First-principles data

According to rev-vdW-DF2, BHOH* → BOH* + H* on Mo(110) has a transition-state B–H bond length for the bond being broken of 1.71 angstrom, a magnitude of the TS imaginary frequency with the slab atoms held fixed of 500 cm-1, a Bader charge on the adsorbate in the transition state (net) of -0.62 e and a ZPE correction to the forward barrier of -0.09 eV.